Computed values

When Cu on Si sites at the (211) twin boundary in C11b MoSi2 (1 solute atom per 0.85 nm²) is calculated with RPBE (remark: not checked against measurements), the segregation energy from a substitutional site in bulk MoSi2 (negative if bound) (most stable site) is -0.63 eV.